First-principles data

| crystal | symmetry | case | lab value | theory | remark | result |
|---|---|---|---|---|---|---|
| In2S3 | Imm2 | +2% uniaxial strain along [100] | In2S3 (β, I41/amd): electronic permittivity 6.5 (300 K, n-type); In2S3 (γ, P-3m1): refractive index 2.84 (300 K, Sb-doped) | PBEsol | doubtful | ε∞ (isotropic average) 6.584; direction-averaged n(0) 2.566 |
| In₂Ga₂P₃As | Cmm2, No. 35 | - | - | LDA | - | calculated band gap 0.53 eV |
| LaFeF₆ | Fm3̄m, No. 225 | -1.6% (110) biaxial strain | - | HSE06 | - | lowest q = 0 optical phonon frequency ν_opt (minus sign if imaginary) -53.01 cm-1 |
| ZrHfRu₂ | Fm3̄m, No. 225 | - | - | optB88-vdW | - | mean atomic volume 17.3 Å³ per atom |
| In₂Al₂AsSb₃ | Pmm2, No. 25 | using the In₂Ga₂AsSb₃ cell parameters | - | evGW0@r²SCAN | - | calculated smallest valence-to-conduction band gap at the same k-point 1.142 eV |
| ZrSn₂Se₆ | C2/m, No. 12 | - | - | r²SCAN+D3(BJ) | - | mean atomic volume 26.3 Å³ per atom |
| KZnP | P4/nmm, No. 129 | - | - | HSE06 | - | calculated band gap 1.00 eV |
| Pb₄Zr₃O₁₀ | I4/mmm, No. 139 | using the Ba₄Zr₃O₁₀ cell parameters | - | HISS | without LO-TO splitting | highest phonon wavenumber at q = 0 (without LO–TO splitting) 678 cm-1 |